First-principles data

| crystal | space group | functional | lightness (L*) | a* (CIELAB colour) | CIELAB b* | C*$_{ab}$ |
|---|---|---|---|---|---|---|
| Y$_{8}$As$_{3}$PS$_{3}$ | R-3m | r²SCAN | 52 | 2 | -10 | 11 |
| Zr$_{5}$Au$_{3}$B | P6$_{3}$/mcm | r²SCAN | 80 | 4 | 8 | 9 |
| BaMgIn$_{2}$Sn | Imm2 | r²SCAN | 81 | -3 | 1 | 3 |
| LaNi$_{2}$PN | Cmcm | r²SCAN | 70 | 5 | 5 | 7 |
| SrMgAgIn$_{2}$ | Imm2 | r²SCAN | 81 | -1 | 3 | 3 |
| Ag$_{4}$Al$_{3}$ | Cm | r²SCAN | 89 | 1 | 2 | 2 |
| RhPdZn6 | P4/mmm | r²SCAN | 76 | 17 | 8 | 19 |
| Ag$_{6}$Zn$_{5}$Al | Cmmm | r²SCAN | 81 | 0.00 | -3 | 3 |
| YRuAl$_{5}$ | P4/mmm | r²SCAN | 76 | 2 | 3 | 3 |
| Zr3Al | Pm-3n | r²SCAN | 82 | 4 | -1 | 4 |
| Sc$_{5}$As$_{4}$Te | Immm | r²SCAN | 69 | -1 | -2 | 2 |
| CaPd14Bi | P4/mmm | r²SCAN | 83 | 0.00 | 5 | 5 |
| NaDyPd$_{6}$O$_{8}$ | Pm-3 | r²SCAN | 64 | 12 | 0.00 | 12 |
| Ru2Rh2Pt | P-3m1 | r²SCAN | 89 | 1 | 0.00 | 1 |
| MgPd$_{7}$Te$_{2}$ | I4/mmm | r²SCAN | 83 | 0.00 | 5 | 5 |
| CsK$_{2}$Ag$_{2}$Cl$_{7}$ | I4/mmm | r2SCAN+rVV10 | 30 | 27 | 29 | 39 |